Calculations on Pb2HfZrO6 (P4/mmm) with r2SCAN yield a calculated VBM–CBM gap of 2.91 eV. Calculations on half-Heusler ZrPdSn with HSE06 yield a calculated VBM–CBM gap of 0.75 eV. Calculations on SnGeO4 (P-421m) (+1.12% shear strain between [100] and [001]) with PBEsol yield a calculated VBM–CBM gap of 0.95 eV. With rev-vdW-DF2, we obtain for ZrPtSe4 (P2/m) (+3% uniaxial strain along [100]) a calculated VBM–CBM gap of 0.00 eV.